Zr2Mn4BeN2 (I4mm) by r2SCAN+rVV10 → total magnetic moment per atom 0.03 μB per atom
KCuF4 (C2/m) by r2SCAN → total magnetic moment per atom 0.00 μB per atom
HfMn2B4 (Immm) by r2SCAN → total magnetic moment per atom 0.69 μB per atom
Ta4BeB (P4/nbm) by r2SCAN → total magnetic moment per atom 0.00 μB per atom
ThTe (P-6m2) by PBE → total magnetic moment per atom 0.00 μB per atom
Ta2WB2P2 (P63/mmc) by r2SCAN → total magnetic moment per atom 0.00 μB per atom
AlCr(BO3)2 (R-3) by r2SCAN+U (remark: the magnetic order is undecided) → total magnetic moment per atom 0.30 μB per atom
MgSnN2 (R-3m) by r2SCAN → total magnetic moment per atom 0.00 μB per atom
Cs2TeF6 (Fm-3m) by HSE06 → total magnetic moment per atom 0.00 μB per atom
TiSbI3Br4 (P63mc) by r2SCAN+D4 → total magnetic moment per atom 0.00 μB per atom
RbV2HS2 (P4/mmm) by r2SCAN+rVV10 → total magnetic moment per atom 0.00 μB per atom
NiPS (P41212) by r2SCAN → total magnetic moment per atom 0.00 μB per atom
NpMnB4 (Pbam) by r2SCAN → total magnetic moment per atom 0.00 μB per atom
BaCr2O4 (Fd-3m) by PBE → total magnetic moment per atom 0.86 μB per atom
Ti2AgAl (I4/mmm) by optB86b-vdW (remark: the magnetic order is undecided) → total magnetic moment per atom 0.00 μB per atom
NaPtSi3 (I4mm) by r2SCAN → total magnetic moment per atom 0.00 μB per atom